Ti₃TaC₄ (space group Pm3̄m, cubic) by r²SCAN → G 217 GPa, E 520 GPa
(210) rock-salt cesium fluoride surface (space group Fm3̄m, cubic) by r2SCAN+rVV10 → specific surface energy 0.32 J/m2
carbon tetrafluoride (CF₄) (space group C2/c, monoclinic), (201) facet by r2SCAN+rVV10 → specific surface energy 0.10 J/m2
NaMoO3F (space group P21/m) by r²SCAN → density 3.83 g cm⁻³, energy relative to the most stable decomposition products -5 meV per atom, atomisation energy per atom 5.07 eV atom⁻¹